Simulation summary

C20H40CuN6O6 in No. 2 / r²SCAN+rVV10 / V_zz at the Cu nucleus: -7.93 ×10²¹ V/m² / copper electric field gradient (EFG) asymmetry parameter: 0.13 / modulus of the copper nuclear quadrupole coupling e²Qq/h: 42.2 MHz / highest-frequency Cu NQR line: 21.1 MHz
Ba2PdAu3In4 in P-4m2 / r²SCAN / V_zz at the Ba nucleus: -1.31 ×10²¹ V/m² / barium electric field gradient (EFG) asymmetry parameter: 0.52 / modulus of the barium nuclear quadrupole coupling e²Qq/h: 7.47 MHz / highest-frequency Ba NQR line: 3.90 MHz / V_zz at the Pd nucleus: 6.94 ×10²¹ V/m² / palladium electric field gradient (EFG) asymmetry parameter: 0.00
AgPt3Sr2Si4 in No. 115 / r²SCAN / V_zz at the Sr nucleus: 2.23 ×10²¹ V/m² / strontium electric field gradient (EFG) asymmetry parameter: 0.62 / modulus of the strontium nuclear quadrupole coupling e²Qq/h: 16.4 MHz / highest-frequency Sr NQR line: 2.65 MHz / V_zz at the Ag nucleus: 3.92 ×10²¹ V/m² / silver electric field gradient (EFG) asymmetry parameter: 0.00
Hg2MgCs2Te4 in No. 12 / r²SCAN+rVV10 / V_zz at the Cs nucleus: -3.28 ×10²¹ V/m² / cesium electric field gradient (EFG) asymmetry parameter: 0.87 / modulus of the cesium nuclear quadrupole coupling e²Qq/h: 0.272 MHz / highest-frequency Cs NQR line: 0.054 MHz / V_zz at the Mg nucleus: 2.44 ×10²¹ V/m² / magnesium electric field gradient (EFG) asymmetry parameter: 0.13
MnGeF6 in No. 14 / r²SCAN+U / V_zz at the Mn nucleus: -0.37 ×10²¹ V/m² / manganese electric field gradient (EFG) asymmetry parameter: 0.43 / modulus of the manganese nuclear quadrupole coupling e²Qq/h: 2.95 MHz / highest-frequency Mn NQR line: 0.856 MHz / V_zz at the Ge nucleus: -0.189 ×10²¹ V/m² / germanium electric field gradient (EFG) asymmetry parameter: 0.29
Zn4PdY in No. 216 / r²SCAN / V_zz at the Y nucleus: 0.00 ×10²¹ V/m² / V_zz at the Pd nucleus: 0.00 ×10²¹ V/m² / V_zz at the Zn nucleus: -1.77 ×10²¹ V/m² / zinc electric field gradient (EFG) asymmetry parameter: 0.00 / modulus of the zinc nuclear quadrupole coupling e²Qq/h: 5.21 MHz / highest-frequency Zn NQR line: 1.56 MHz
La2(CN2)NI in Cmmm / r²SCAN / V_zz at the C nucleus: -3.95 ×10²¹ V/m² / carbon electric field gradient (EFG) asymmetry parameter: 0.02 / V_zz at the I nucleus: 1.29 ×10²¹ V/m² / iodine electric field gradient (EFG) asymmetry parameter: 0.29 / modulus of the iodine nuclear quadrupole coupling e²Qq/h: 21.5 MHz / highest-frequency I NQR line: 6.35 MHz
CdHCl in No. 14 / r²SCAN / V_zz at the Cd nucleus: -15.1 ×10²¹ V/m² / cadmium electric field gradient (EFG) asymmetry parameter: 0.51 / V_zz at the H nucleus: 3.23 ×10²¹ V/m² / hydrogen electric field gradient (EFG) asymmetry parameter: 0.01 / modulus of the hydrogen nuclear quadrupole coupling e²Qq/h: 0.223 MHz / highest-frequency H NQR line: 0.168 MHz
Ru5MoHf2B2 in No. 127 / r²SCAN / V_zz at the Hf nucleus: -5.20 ×10²¹ V/m² / hafnium electric field gradient (EFG) asymmetry parameter: 0.57 / modulus of the hafnium nuclear quadrupole coupling e²Qq/h: 424 MHz / highest-frequency Hf NQR line: 87.7 MHz / V_zz at the Mo nucleus: -0.81 ×10²¹ V/m² / molybdenum electric field gradient (EFG) asymmetry parameter: 0.00
Cu7Pd in No. 225 / r²SCAN / V_zz at the Pd nucleus: 0.00 ×10²¹ V/m²
Ta6Fe5Ni in Immm / r²SCAN / V_zz at the Ni nucleus: 0.08 ×10²¹ V/m² / nickel electric field gradient (EFG) asymmetry parameter: 0.55 / modulus of the nickel nuclear quadrupole coupling e²Qq/h: 0.307 MHz / highest-frequency Ni NQR line: 0.161 MHz
K2H4TeO6 in C2/c / r²SCAN+rVV10 / V_zz at the Te nucleus: 10.8 ×10²¹ V/m² / tellurium electric field gradient (EFG) asymmetry parameter: 0.74
HfMg6S8 in No. 225 / r²SCAN / V_zz at the Mg nucleus: 0.048 ×10²¹ V/m² / magnesium electric field gradient (EFG) asymmetry parameter: 0.50 / modulus of the magnesium nuclear quadrupole coupling e²Qq/h: 0.232 MHz / highest-frequency Mg NQR line: 0.067 MHz / V_zz at the Hf nucleus: 0.00 ×10²¹ V/m²
GaAuHf4N2 in No. 187 / r²SCAN / V_zz at the Ga nucleus: -15.5 ×10²¹ V/m² / gallium electric field gradient (EFG) asymmetry parameter: 0.00 / modulus of the gallium nuclear quadrupole coupling e²Qq/h: 64.2 MHz / highest-frequency Ga NQR line: 32.1 MHz / V_zz at the N nucleus: -0.48 ×10²¹ V/m² / nitrogen electric field gradient (EFG) asymmetry parameter: 0.00
GaBe2KCl6 in No. 15 / r²SCAN+rVV10 / V_zz at the K nucleus: -0.90 ×10²¹ V/m² / potassium electric field gradient (EFG) asymmetry parameter: 0.33 / modulus of the potassium nuclear quadrupole coupling e²Qq/h: 1.32 MHz / highest-frequency K NQR line: 0.670 MHz / V_zz at the Be nucleus: -0.29 ×10²¹ V/m² / beryllium electric field gradient (EFG) asymmetry parameter: 0.45
BaMg2PtAg in I4mm / r²SCAN / V_zz at the Ba nucleus: 5.34 ×10²¹ V/m² / barium electric field gradient (EFG) asymmetry parameter: 0.00 / modulus of the barium nuclear quadrupole coupling e²Qq/h: 30.5 MHz / highest-frequency Ba NQR line: 15.2 MHz / V_zz at the Mg nucleus: -1.21 ×10²¹ V/m² / magnesium electric field gradient (EFG) asymmetry parameter: 0.24